{"formula": "GeO4Si", "sg": "P1", "xc": "DFT-HSE06", "remark": "doubtful: it includes the strain energy of another functional's geometry", "mixing enthalpy with respect to C2 GeO2 and C2 SiO2 [meV/atom]": 10.13}